DFT results

With r2SCAN ΔSCF on r2SCAN+rVV10 geometries, we obtain for an O atom (bonded to C and Si) of intact adsorbed Si(OEt)4 on clean Rh(111) (areal coverage of 1.01 per square nanometer) (remark: not checked against measurements) an initial-state part of the O 1s shift (relative to O bonded to C and Si in gaseous Si(OEt)4, after adding the adsorbate-free surface's work function) of 2.46 eV.
With CCSD(T)//ωB97X-D3(BJ), we obtain for the gas-phase dissociative ionization e⁻ + FeCp → Fe⁺ + Cp + 2 e⁻ (remark: not checked against measurements; a ground state's spin is unsure) a thermochemical threshold at 0 K of 10.59 eV.